Calculated properties

1. TiNbSe (space group #129), 2D slab, layer number N = 1: LDA workfunction 4.54 eV